Computed values

[r²SCAN+D3(BJ)] YBr (P-3m1), La substituting for Y, 5.56% La: c = 10.01 Å
[GGA-PBE] (001) cubic MoSBr surface (F-43m), 10.1 Å thick film: E_vac − E_VBM = 4.95 eV